Simulation summary

TM run on palladium silicide [P4/nmm], (100) surface plane, 9.3-Å-thick slab (remark: doubtful: it includes the strain energy of another functional's geometry) finished: γ_surf = 1.69 J/m2
r2SCAN+SOC run on In₃Mg₂Pd₂ [C2/m] (remark: doubtful: it includes the strain energy of another functional's geometry) finished: E_form = -0.47 eV per atom
PBEsol run on LaYAgCu [F-43m], (110) surface, 5.1 Å film finished: electronic DOS in a window of about ±0.2 eV centered on the Fermi energy = 1.416 states/eV per atom
r2SCAN run on Mg₂RhZr [F-43m], point defect Cd_Mg (next to 4 Mg and 4 Zr), 1 out of 16 finished: ΔE_sub = -0.29 eV